Calculated properties

| formula | space group | experiment | functional | result |
|---|---|---|---|---|
| B2 MgTl | - | - | r2SCAN meta-GGA | reflectance (450 nm) 75 %; reflectance (550 nm) 28 %; reflectance (633 nm) 93 %; reflectance (650 nm) 94 % |
| tetragonal CaPd5In2 | I4/mmm, tetragonal | - | r2SCAN meta-GGA | states at the Fermi level 0.36 per eV per atom |
| orthorhombic LaMg7Ni5 | Imm2, orthorhombic | - | r2SCAN meta-GGA | wavelength (dip in reflectance) 510 nm; reflectance (dip in reflectance) 53 % |
| monoclinic YNi11Si | C2/m, monoclinic | - | r2SCAN meta-GGA | mean Bader charge (Y) 1.76 e; mean Bader charge (Ni) -0.19 e; mean Bader charge (Si) 0.36 e |
| monoclinic MnTe | P21/m, monoclinic | MnTe (P63/mmc): Curie-Weiss temperature -715 K | r2SCAN meta-GGA | mean field temperature 898 K; Curie Weiss temperature -1600 K; magnon bandwidth 104 meV |
| MgZrPtZn | F-43m | - | r2SCAN meta-GGA | unscreened plasma energy of free electrons 3.17 eV; lowest plasmon 13.75 eV; sunlight absorbed by an opaque piece 46 %; daylight through a 10 nm film 26 %; mean interband ε2 from 800 to 2500 nm 33 |
| orthorhombic TiSnSb | Fddd, orthorhombic | - | r2SCAN meta-GGA | shear modulus 53.4 GPa; Young's modulus 134 GPa; Poisson ratio 0.25; density 7.31 g/cm³; hydrostatic bulk modulus 90.5 GPa; universal anisotropy index 0.14 |
| LaScNi2Ge2 | P-3m1 | - | r2SCAN meta-GGA | calculated band gap 0.00 eV |
| rhombohedral Rb6PoO6 | R-3, rhombohedral | - | HSE06 hybrid DFT | calculated band gap 2.52 eV |
| monoclinic ScPd2Al2 | C2/m, monoclinic | - | r2SCAN meta-GGA | elastic constant (C46) -3.7 GPa |
| monoclinic SrGa2Br8 | C2/m, monoclinic | - | r²SCAN+rVV10 shifted to the HSE06 gap | onset of direct absorption at 1 per μm 4.40 eV; calculated onset above band gap 0.09 eV; onset of direct absorption at 10 per μm 4.99 eV; direct absorption at 589 nm 0.00 per μm; efficiency of an ideal solar cell 0.5 μm thick by direct absorption 0.0 % |
| tetragonal Zr12AgAl3 | P4/mmm, tetragonal | - | r2SCAN meta-GGA | field gradient Vzz (Ag) 0.31 ×10²¹ V/m²; field gradient's asymmetry (Ag) 0.00 |
| orthorhombic Ba2AuGa5 | Cmcm, orthorhombic | - | r2SCAN meta-GGA | colour CIELAB (L*) 78; colour CIELAB (a*) 0.00; colour CIELAB (b*) 0.00; colour CIELAB (C*) 1 |
| tetragonal Ba2CoTaO6 | I4/mmm, tetragonal | - | r²SCAN+U | electrons per atom (filled shells, Ba 5p) 5.9; band centre from the valence band top (filled shells, Ba 5p) -10.20 eV; electrons per atom (filled shells, Co 3d) 6.8; band centre from the valence band top (filled shells, Co 3d) -4.74 eV; electrons per atom (filled shells, Ta 5d) 2.4; band centre from the valence band top (filled shells, Ta 5d) -3.35 eV |
| monoclinic CsCO2N5 | C2/c, monoclinic | - | r2SCAN meta-GGA | formation energy -0.15 eV/atom |
| tetragonal Y2CoNiC | P4/mmm, tetragonal | - | r2SCAN meta-GGA | states at the Fermi level 0.39 per eV per atom |